DFT results

DFT (r2SCAN) gives ordered AgAl0.5In0.5Se2 (#4) ((2,2) superlattice) a density of 5.265 g cm⁻³, a ⟨d_NN⟩ of 2.459 Å, a cell length a of 8.371 Å, a unit-cell parameter b of 5.962 Å, a unit-cell edge length c of 8.512 Å and a ∠(a, c) of the conventional cell of 90.03 degrees. DFT (PBEsol) gives MoWB2O8 (P-4) (1 + 1 superlattice) a net magnetization of 0.12 μB per atom.